DFT results

compound  case  theory  remark  result
clean monoclinic HfO<sub>2</sub>(-111) surface  C atom (bonded to 3 H and N; C-N 1.46 Å) of intact adsorbed Hf(NMe2)4, coverage 0.76 per nm²  HSE06 ΔSCF on r²SCAN+rVV10 geometries  its lab check passed, but had no case like this  C 1s core-electron binding energy (CEBE) from the adsorbate-free substrate's vacuum level on a scale anchored to one measured line 290.89 eV
Si(111), with one F on each top Si atom  etch step (*Si)3SiF + FNO(g) → (*Si)2SiF2 + *Si(NO) (FNO breaking the Si-Si back bond), 1.15 nm² cell  RPBE//r²SCAN+rVV10  not checked against measurements  pre-reaction adsorption energy, negative for a bound state 0.32 eV
dissociation step c-CH(O)CHCHCHCH(ad) → c-C5H5(ad) + O(ad) on molybdenum (110)  -  rev-vdW-DF2  -  transition-state O–C bond length for the bond being broken 1.68 Å; magnitude of the imaginary vibrational wavenumber at the saddle point, slab kept rigid 318 cm⁻¹; net Bader charge of the adsorbate at the transition state -1.63 e; ZPE correction to the forward barrier -0.06 eV
glassy SiO<sub>2</sub>  one H2O molecule, at one cell's lowest site, centred 2.94 Å from the nearest atom of the undisturbed glass, closest contact H to O 2.23 Å, at rest  r²SCAN+rVV10  a learned potential made the glass  rigid-host harmonic ω<sub>max</sub> of the guest 3830 cm⁻¹; 2nd highest harmonic normal-mode frequency of the gas species with the glass network fixed 3720 cm⁻¹; ω<sub>harm</sub> of the guest (3rd highest mode, fixed host) 1610 cm⁻¹; 4th highest harmonic vibrational wavenumber of the guest in the rigid glass 380 cm⁻¹; 5th highest harmonic vibrational wavenumber of the guest in the rigid glass 320 cm⁻¹; 6th highest harmonic vibrational wavenumber of the guest in the rigid glass 270 cm⁻¹